Crystal, Case, Theory, Remark, Result
"C-doped AlSb (F-43m, 2.7×10²⁰ cm⁻³, 1.56% of Sb sites substituted)", "periodic array of neutral dopants, at the undoped r2SCAN+rVV10 lattice, site symmetry -43m", DFT-r2SCAN, not checked against measurements, average distance from C to its nearest neighbors 2.046 Å; off-centre displacement of carbon 0.00 Å; ⟨dNN⟩ of the replaced atom in the pure host 2.667 Å
InAlP2 in space group P-4m2 doped to 3.4×10²⁰ cm⁻³ with C on the P sublattice (1.56% of sites), "ordered alloy, periodic array of neutral dopants, at the undoped r2SCAN lattice, site symmetry mm2", DFT-r2SCAN, not checked against measurements, average distance from C to its nearest neighbors 2.122 Å; minimum nearest-neighbour distance of C 2.006 Å; longest bond length around C 2.237 Å; off-centre displacement of carbon 0.05 Å; ⟨dNN⟩ of the replaced atom in the pure host 2.463 Å